Computed values

Formula  Case  Method  Remark  Segregation energy from a substitutional site in bulk NiAl (negative if bound) (mean per antisite atom) [eV]
nickel incorporated on the aluminum sublattice at the 35.4° asymmetric Σ27 boundary joining the (1 -4 1) and (-11 -4 5) faces of two CsCl-type NiAl grains  1.92 antisites per square nanometer, most stable of the structures examined  PBEsol  not checked against measurements  -0.71